Na3LiWO5 [P-1] / DFT-r2SCAN / magnetic moment per atom 0.00 Bohr magnetons per atom